DFT results

We ran ωB97M(2)//PBE0-D3(BJ) on the gas-phase reaction La(Me-amd)3 → La(Me-amd)2 + Me-amd (Me-amd: N,N'-dimethylacetamidinato) (remark: not checked against measurements) and found that its bond dissociation enthalpy at 298 K is 450.6 kJ/mol.

We ran ωB97M-V//ωB97X-D3(BJ) on the unimolecular decomposition ReO3H⁻ → O⁻ + ReO2H in vacuum (remark: not checked against measurements; a ground state's spin is unsure) and found that its dissociation energy at 0 K is 6.83 eV.

When anatase TiO2 ((001) film at -2% biaxial strain, space group I41/amd, the ideal anatase cell's axes a ≤ b, single domain at 0 K and fixed strain) is calculated with r2SCAN+rVV10 with its own Born charges and ε∞ (remark: this method missed its lab check), the static permittivity along a is 38.2, the static permittivity along b is 38.2 and the static permittivity along c is 26.2.

We ran RPBE on rescaled r2SCAN geometries on an unsupported (111) film with a thickness of 1.08 nm, made of RhSi (space group P2_13) (asymmetric slab of 16 atomic layers, Rh-terminated top surface cut 0.81 Å above the next Si layer, T = 300 K, transport along [1-21]) (remark: not checked against measurements) and found that its ballistic conductance per width is 2.86 G₀/nm, its ballistic conductance per cross-sectional area is 0.202 ×10¹⁵ S/m², its ratio to the bulk's ballistic conductance per area is 1.94 and its ratio to the bulk's conductivity (at the same constant relaxation time) is 0.937.

We ran r2SCAN+rVV10 on the reaction Fe* + HCOOH(g) → Fe(HCOO)* + H* (on O) at a top Fe atom (originally bonded to 5 O) on clean (01-12) facet of α-Fe2O3 (1.35 nm² surface cell) (remark: not checked against measurements) and found that its reaction energy of the ligand's uptake is -2.23 eV.

When aqueous [Si(C2H3NO2)(OH)3]⁻ (trigonal bipyramidal, singlet, ligand bound by 1 O on N and 1 carbonyl O; ligand, in any protonation state: acetohydroxamate) is calculated with B3LYP-D4/C-PCM with no outer waters, the bond length from Si to the ligand's O on N is 1.722 Å, the bond length from Si to the ligand's carbonyl O is 1.831 Å, the shortest bond length from Si to hydroxide is 1.682 Å and the longest bond length from Si to hydroxide is 1.733 Å.

We ran DD-r2SCAN on a pair made of an interstitial O atom and a C substitutional on N (O_i–C_N) in beta-Si3N4 (global-minimum configuration found for each charge state) (remark: not checked against measurements) and found that its lowest principal value of the elastic dipole (positive if it expands the crystal) (charge -1, Fermi level at the valence band top) is -0.5 eV, its middle principal value of the elastic dipole (positive if it expands the crystal) (charge -1, Fermi level at the valence band top) is 6.9 eV and its highest principal value of the elastic dipole (positive if it expands the crystal) (charge -1, Fermi level at the valence band top) is 14.5 eV.

When a surface Al atom (bonded to 6 Ni and 2 Al, and to F of the adsorbate; 0.1 Å above the adsorbate-free surface's top heavy atom) beside reacted CF2 (split into CF (on Al and Ni) and F (on Al)) on clean NiAl(110) surface (areal coverage of 1.08 per square nanometer) is calculated with r2SCAN+rVV10 (remark: other products may be lower), the shortest bond length Al-Ni is 2.48 Å, the longest bond length Al-Ni is 2.66 Å, the shortest bond length Al-Al is 2.76 Å, the longest bond length Al-Al is 2.80 Å and the bond length Al-F (to the adsorbate) is 1.89 Å.

We ran LDA on polar orthorhombic (Pca21) HfO2 with Sn on 6.25% of the cation sites ((111) film, equibiaxial strain +2%, one SQS realization, cell contents Hf30Sn2O64) (remark: not checked against measurements) and found that its mean static permittivity (at fixed strain) is 23.2, its static permittivity normal to the film (at fixed strain) is 21.3, its mean optical permittivity is 5.14, its static permittivity along the long axis a (at fixed strain) is 19.7, its static permittivity along b (at fixed strain) is 25.5 and its static permittivity along the polar axis c (at fixed strain) is 24.4.

When an In atom (bonded to 6 O at 2.12 to 2.24 Å) in amorphous phase of In-Ga-Zn-O with 1:1:2 cation stoichiometry (no defects, quench #5) is calculated with LAK on r2SCAN geometries (remark: such values missed their lab check, which had only other elements; a learned potential made the glass), the quadrupole coupling C_Q of ¹¹⁵In is 145 MHz.

When gaseous n-C3F7OCH3 (name: heptafluoropropyl methyl ether) is calculated with binary-encounter-Bethe (BEB) theory on Hartree-Fock orbitals with an ωB97M-V threshold, the peak total electron-impact ionization cross section is 14.0 Å².

We ran PBEsol ΔSCF on r2SCAN+rVV10 geometries on a C atom (in C16H36MgN4; bonded to 3 H and C; C-C 1.52 Å; one of 8 alike) of reacted bis(N,N'-diisopropylacetamidinato)magnesium (turned into C16H36MgN4 (with H2 from the slab, on O)) on α-cristobalite SiO2(101) with 4.9 single silanols per nm² (coverage 0.61 per nm²) (remark: not checked against measurements; other products may be lower) and found that its core-level C 1s binding-energy shift (relative to C bonded to 3 H and C in gaseous Mg(iPr-amd)2, 1.53 Å from its heavy neighbour) is 0.44 eV.

We ran PBEsol (partly with r2SCAN force constants) + T-matrix on Ta on Si's site in 4H-SiC (space group P63mc) (4H polytype, quasi-cubic (k) Si site, charge +1) (remark: not checked against measurements; the defect's scattering is probably a little low; a weak resonance can come from the cell's size; from a small supercell, whose images affect the defect strongly) and found that its resonant phonon-scattering frequency is 3.4 THz.

When an isolated pair of neutral Ca and Bi atoms (lowest electronic state found, relative to the separate atoms) is calculated with scalar-relativistic PBE0 (remark: not checked against measurements; lacks spin-orbit coupling, which matters here), the interaction energy (1.8 Å apart) is 10.38 eV, the interaction energy (2 Å apart) is 4.636 eV, the interaction energy (2.2 Å apart) is 1.770 eV, the interaction energy (2.4 Å apart) is 0.194 eV and the interaction energy (2.6 Å apart) is -0.646 eV.

When a free-standing ZrO2 slab (parent phase: monoclinic P21/c, orientation: (010), cation layers: 6) (uncapped, biaxial strain: +1.5%) is calculated with r2SCAN+rVV10 (remark: not checked against measurements), the mean bond length in cation layer 1 (counted from the surface, mean of both faces) is 2.106 Å, the mean bond length in cation layer 2 (counted from the surface, mean of both faces) is 2.157 Å and the mean bond length in cation layer 3 (counted from the surface, mean of both faces) is 2.145 Å.

When the reaction N-H* + hexyne → N-(hexyne·H)* (hexyne = 3-hexyne) on AlN(0001) with a mixed 3:1 NH2:NH3 termination, one group on every top Al atom (10 Pa gas pressure, 1.00 nm² cell) is calculated with transition-state theory on ωB97M-V//r2SCAN+rVV10 (remark: r2SCAN+rVV10 missed its lab check on sticking probabilities; a higher saddle may lie on the way; a lower path may exist; the polar slab has an unscreened field; the product can fall back, so it assumes a further step that takes 1 s), the log10 of the net rate per site in s⁻¹, ignoring competing reactions (150 °C) is -20.9, the log10 of the net rate per site in s⁻¹, ignoring competing reactions (250 °C) is -17.1, the log10 of the net rate per site in s⁻¹, ignoring competing reactions (350 °C) is -14.6 and the log10 of the net rate per site in s⁻¹, ignoring competing reactions (450 °C) is -13.0.

When a C-vacancy complex (V_Si–C_Si) in Si-I (charge -1, spin 1/2, about Cs symmetry, nucleus: Si with 4 Si at 2.36 Å, 5.91 Å from the atom with the most spin, mean of 2 alike) is calculated with HSE06 (remark: the isotropic part lacks core polarization), the isotropic ²⁹Si hyperfine coupling a is -11.6 MHz and the axial ²⁹Si hyperfine coupling b (A∥ = a + 2b) is -1.94 MHz.

When gaseous Nb(SH)2 (name: bis(sulfanyl)niobium) is calculated with binary-encounter-Bethe (BEB) theory on Hartree-Fock orbitals with an ωB97M-V threshold (remark: not checked against measurements; Hartree-Fock's electronic state may differ from DFT's), the electron-impact ionization rate coefficient (Maxwellian electrons, kT = 2 eV) is 7.8e-16 m³/s, the electron-impact ionization rate coefficient (Maxwellian electrons, kT = 3 eV) is 5.1e-15 m³/s, the electron-impact ionization rate coefficient (Maxwellian electrons, kT = 5 eV) is 2.7e-14 m³/s and the electron-impact ionization rate coefficient (Maxwellian electrons, kT = 10 eV) is 1.2e-13 m³/s.

When a layer of I adatoms on the Al-terminated (110) face of gamma-phase TiAl (surface cell area 1.37 nm²) is calculated with rev-vdW-DF2 (remark: may be far too high, as forms that rebuild the surface were set aside), the work function (8.8 per nm²) is 5.25 eV and the mean Bader charge per adsorbate (8.8 per nm²) is -0.62 e.

We ran HSE06-D3(BJ)//r2SCAN+rVV10 on the reaction O-H* + (O)2GaEt* → (O)3Ga* + C2H6 (later ligand exchange; following O-H* + GaEt3 → O-GaEt2* + C2H6 and then O-H* + O-GaEt2* → (O)2GaEt* + C2H6; the grafted Ga is bonded to two O and two OH of the surface) on hydroxylated β-Ga2O3(010), with 5.8 terminal OH and 5.8 bridging OH per nm² (1.37 nm² cell) (remark: r2SCAN+rVV10 missed its lab check on barriers) and found that its activation barrier is 1.59 eV and its reverse barrier (from the adsorbed products) is 1.31 eV.

We ran PBEsol on rutile-type TiO2 with 1 substitutional Mg on the Ti sublattice and 1 vacancy on the O sublattice per 8-formula-unit cell ((110) layer lattice-matched by strain to SnO2, lowest in energy of the arrangements tried, space group P1, parent rutile cell axes with a ≤ b) (remark: not checked against measurements; for one orientation of the dopants) and found that its lattice constant a is 4.595 Å, its lattice constant b is 4.605 Å, its lattice constant c is 3.212 Å, its volume per formula unit is 33.94 Å³ and its largest deviation of a cell angle from 90° is 2.6 degrees.

When the gas-phase dissociation RhCl2 → RhCl + Cl is calculated with B2GP-PLYP-D3(BJ)//ωB97X-D3(BJ) (remark: not checked against measurements), the bond dissociation energy at 0 K is 2.99 eV.

We ran LDA on perovskite SrHfO3 with 1 Ca for Hf and 1 O vacancy in 8 formula units (lowest arrangement found, stress-free, space group P1, pseudocubic axes a ≤ b ≤ c) (remark: not checked against measurements; the cell is polar, so this may be a frozen ferroelectric's response; includes local shifts around the defects) and found that its ionic polarization from formal charges is 4.7 μC/cm².

When Ge-doped tetragonal Hf0.5Zr0.5O2 (P42/nmc) with 6.25% of the cation sites substituted (epitaxially strained to the (001) plane of the polar phase at -1% biaxial strain, in its own lowest-energy orientation, single Hf15Zr15Ge2O64 SQS) is calculated with r2SCAN (remark: the same calculation in r2SCAN+rVV10 missed its lab check; the tetragonal cell has distorted in this method), the energy relative to the polar Pca21 film is 7.2 meV per formula unit.

We ran LDA on rutile TiO2 with 2 Al for Ti and 1 O vacancy in 16 formula units (lowest arrangement found, (110) film at 0% biaxial strain, space group Fmm2) (remark: not checked against measurements; for one orientation of the dopants) and found that its strain energy relative to the stress-free cell is 0.0 meV per formula unit and its mean in-plane stress (positive if tensile) is 0.0 GPa.

We ran rev-vdW-DF2//r2SCAN+rVV10 on the reaction Mo(NMe2)3* + H2 → MoH(NMe2)2* + HNMe2 on amorphous Al2O3 (7.2 OH per nm²) with Mo(NMe2)4 chemisorbed at a surface O-H site as O-Mo(NMe2)3* after loss of one dimethylamine molecule (1.11 nm² supercell) (remark: not checked against measurements; a structure isn't fully relaxed; one patch of a glass that a learned potential made; the path was followed in a higher electronic state; the precursor's own reaction is doubtful; the slab has a lower form) and found that its reaction energy (from the separated reactants to the adsorbed products) is -0.28 eV.

When an isolated pair of neutral H and Ca atoms (lowest electronic state found, head-on collision, by centre-of-mass energy) is calculated with scalar-relativistic ωB97M-V (remark: not checked against measurements), the distance of closest approach (at 1000 eV) is 0.1343 Å and the distance of closest approach (at 3000 eV) is 0.0637 Å.

When polar orthorhombic (Pca21) HfO2 with uncompensated vacancies on 6.25% of the O sites (stress-free, Hf32O60 cell, uniform polarization reversal with the polar and spacer layers swapping roles) is calculated with r2SCAN+rVV10, the volume per cation site (at the transition state) is 32.86 Å³ and the theoretical band gap (at the transition state) is 0.9 eV.

We ran ωB97X-D3(BJ) on gaseous GaMe3(NH3)⁻ (doublet, in loosely held pieces, anion of: amminetrimethylgallium) (remark: the ion is at best metastable) and found that its Hirshfeld charge on the Ga atom is 0.04 e and its Hirshfeld spin population on the Ga atom is 0.73.

When gaseous Si(OtBu)3 (name: tris(tert-butoxo)silicon) is calculated with ωB97M-V//ωB97X-D3(BJ), the Si 3p share of the orbital emptied by vertical ionization is 30 %, the O 2p share of the orbital emptied by vertical ionization is 28 %, the Si 3s share of the orbital emptied by vertical ionization is 27 %, the C 2p share of the orbital emptied by vertical ionization is 5 %, the share of the orbital emptied by vertical ionization that lies outside the free atoms' occupied shells is 6 % and the root-mean-square radius of the orbital emptied by vertical ionization is 1.7 Å.

We ran r2SCAN-D4//ωB97X-D3(BJ) on the gas-phase dissociative electron attachment e⁻ + AlH2(NEtMe) → AlH2⁻ + NEtMe (remark: not checked against measurements) and found that its thermochemical threshold energy at 0 K is 2.80 eV.

When a Ga atom (bonded to 5 O; 2.66 Å from the defect) at an O vacancy holding one H (charge +1; as H on metal; the missing O was bonded to 2 In and 2 Ga; nearest metals In at 2.2 Å, Ga at 2.4 Å, Ga at 2.4 Å, In at 2.8 Å and Ga at 3.4 Å) in amorphous In-Ga-O with In:Ga = 1:1 is calculated with r2SCAN (remark: not checked against measurements; a learned potential made the glass; without the cell's charged background, about 0.2 eV higher per unit of positive charge; with the core hole its sign may differ), the initial-state Ga 1s binding-energy shift (relative to its element's mean in the defect-free film) is -0.17 eV and the initial-state Ga 1s binding-energy shift (relative to the same atom without the defect) is -0.05 eV.